First-principles data

Task: estimate the DFT-PBEsol result for tetragonal Fe1 Zn1 Zr2 in P4/mmm.
Answer: density 7.559 g/cm³, mean distance to the nearest neighbour 2.760 Å, lattice constant a 3.205 Å, lattice constant c 6.493 Å and mean distance from the Zr site to its 13 nearest neighbours 2.937 Å

Q: What does r2SCAN+rVV10 give for Zr2TiTe6 in R-3?
A: The density is 6.177 g/cm³, the mean distance to the nearest neighbour is 2.822 Å, the lattice constant a is 6.800 Å, the lattice constant c is 20.05 Å and the mean distance from Zr to its 6 nearest neighbours is 2.890 Å.

Q: What does r2SCAN+rVV10 give for monoclinic Mg1 S4 W1 in C2/c?
A: The density is 4.277 g/cm³, the mean distance to the nearest neighbour is 2.312 Å, the lattice constant a is 7.123 Å, the lattice constant b is 15.20 Å, the lattice constant c is 5.924 Å and the β of the conventional cell is 125.5 °.

Task: estimate the hybrid DFT (HSE06) result for monoclinic Hg1 Sc2 Se2 Te2 in C2.
Answer: density 4.926 g/cm³, mean distance to the nearest neighbour 2.658 Å, lattice constant a 8.676 Å, lattice constant b 12.27 Å, lattice constant c 6.109 Å and β of the conventional cell 133.1 °

Q: What does hybrid DFT (HSE06) give for orthorhombic In4 O1 S1 Te4 in Imm2?
A: The density is 4.165 g/cm³, the mean distance to the nearest neighbour is 2.452 Å, the lattice constant a is 7.611 Å, the lattice constant b is 7.893 Å, the lattice constant c is 13.51 Å and the mean distance from S to its 2 nearest neighbours is 2.418 Å.

Q: What does DFT (r2SCAN) give for Hg2Mg3S3Te2 in R3m?
A: The density is 4.932 g/cm³, the mean distance to the nearest neighbour is 2.553 Å, the lattice constant a is 4.281 Å, the lattice constant c is 52.53 Å and the mean distance from the Mg site to its 4 nearest neighbours is 2.595 Å.

Task: estimate the DFT (r2SCAN) result for hexagonal Al1 N1 Sc3 in P63/mmc.
Answer: density 3.296 g/cm³, mean distance to the nearest neighbour 2.364 Å, lattice constant a 6.208 Å, lattice constant c 5.309 Å and mean distance from the N site to its 6 nearest neighbours 2.179 Å

Task: estimate the DFT (r2SCAN) result for tetragonal zinc diarsenide in I4122.
Answer: density 5.549 g/cm³, mean distance to the nearest neighbour 2.473 Å, lattice constant a 7.653 Å, lattice constant c 4.399 Å and mean distance from the Zn site to its 4 nearest neighbours 2.554 Å
Experiment gives ZnAs2 (orthorhombic) a density of 5.08 g/cm³.